Computed values

(111) BaTiO3/BaZrO3 perovskite SL, 1 and 1 cation planes in turn, stress-free, space group Fm-3m, pseudocubic axes a ≤ b ≤ c, single domain at 0 K and fixed strain
functional: r2SCAN+rVV10 with PBEsol's Born charges and ε∞
remark: this method missed its lab check
dielectric constant perpendicular to the layers from a finite difference between ±1 MV/cm: 93.5
dielectric polarisation induced along the layer normal by a 1 MV cm⁻¹ field: 8.19 μC cm⁻²
volumetric energy density on charging to 1 MV cm⁻¹ perpendicular to the layer planes: 3.95 J/cm³

the aqueous reaction Si(CH3)3(NHSiF3) + HF → Si(CH3)3(NH2) + SiF4, undissociated molecules at 1 mol/L in pure water, no explicit solvent
functional: ωB97M-V/C-PCM//B3LYP-D4
remark: checked against only a few measurements
ΔG of reaction (25 °C): -35.3 kJ/mol

isolated Cu adatom on 2 ML of pseudomorphic Cu on W(110)
functional: r2SCAN+rVV10
remark: not checked against measurements; the search for paths was incomplete; a lower route may have been missed; it may sink or react before it hops; a saddle lies slightly off the traced path; the adatom is partly embedded, or the surface buckles under it; the added element's arrangement is assumed
adatom migration barrier for hopping in the most favorable direction: 0.330 eV

shorted metal-ferroelectric-metal structure of Pca2_1 Hf0.5Zr0.5O2(111) with Ru(0001) as top and bottom electrodes, 6 cation planes thick, ordered alloy, hcp Ru strained to fit the film, abrupt single-domain model, polarization counted from cubic fluorite, with Hf in place of all the outermost cations at its top interface, polarized away from the top interface
functional: r2SCAN+rVV10
remark: not checked against measurements
out-of-plane electric field Ez inside the film (negative if antiparallel to P): 1.9 MV/cm